First-principles data

Formula	Space group	System	Theory	Result
La2C2O(010)	C2/c, No. 15	4.3 Å thick layer	DFT-PBEsol	work function 1.82 eV
LaAl2Si2	I4/mmm, No. 139	neutral Si_Al center, supercell of 45 atoms	DFT-r2SCAN	mean outward shift of the defect site's first shell of neighbours -0.045 Å; largest shift of a host atom 0.061 Å
Ba2Pt	R-3m, No. 166	-	SevenNet-l3i5 (machine-learned potential)	lowest optical phonon at the zone centre (negative if imaginary) 60.89 cm⁻¹
Pt8GaCu7	C2/m, No. 12	intermediate pair	DFT-HSE06	density of states within about 0.4 eV of the Fermi level 0.325 states/eV per atom
Nb2VSi2	P4/mbm, No. 127	-	DFT-PBEsol	lowest optical phonon at the zone centre (negative if imaginary) 105.6 cm⁻¹
SiP	R-3m, No. 166	ultrathin sheet, 3 monolayers	r2SCAN+D3(BJ)	electron affinity 4.24 eV
BaHfP2(11-20)	R-3m, No. 166	3.9 Å thick layer	DFT-HSE06	electron affinity 2.43 eV
Hf3CoGa3	C2/m, No. 12	-	r2SCAN+rVV10	volume 17.0 Å³ per atom